DFT results

formula	space group	case	theory	remark	magnetic ions' share of the states at the poorer edge of the gap by DMFT, taken as 0 if there is no gap or a wide band sets it [%]
Sm-124 (Ba2Cu4O8Sm)	-	double counting: following, kelvin: 600	r2SCAN+DMFT at 600 K	4f levels left out	0.00
pyrochlore iridate Ir2O7Y2	-	double counting: following, kelvin: 600	r2SCAN+DMFT at 600 K	-	0.00
cubic CoFe4O8Zn	F-43m	double counting: following, kelvin: 600	PBEsol+DMFT at 600 K	-	39
trigonal Mg2O3V	P-3m1	double counting: following, kelvin: 600	r2SCAN+DMFT at 600 K	-	92